Simulation summary

Calculations on MnPt₂Sc [No. 123] (-2.4% biaxial strain in the (001) plane) with WC yield a DOS within ~0.2 eV of E_F of 0.460 states/eV per atom, a ⟨v_F⟩ of 4.216 10⁵ m/s, an electron spin polarization in an energy window around E_F of -69.13 %, a max. atomic spin moment m_s of 3.391 μB, a magneto-crystalline anisotropy energy per atom (positive values indicate an easy axis) of 0.513 meV/atom and a K_MCA (> 0 for an easy axis) of 5.446 MJ/m³.
With PBEsol, we obtain for Mg3Cd2ZnSe6 [P3m1] a Debye temperature Θ_D from the average sound velocity of 211.6 K.